DFT results

Compound & Space group & System & Functional & Remark & ΔE_sub [eV] \\
\hline
CuAl7 & P4/mmm & silver atom occupying a copper lattice site (Ag_Cu), sublattice concentration 1/8 & LDA & doubtful: it includes the strain energy of another functional's geometry & 0.3 \\